Computed values

UAsS (space group P4/nmm), neutral Va_S, 24-atom cell, chemical potentials of the pure elements by HSE (remark: doubtful: it includes the strain energy of another functional's geometry) -> energy of formation 4.05 eV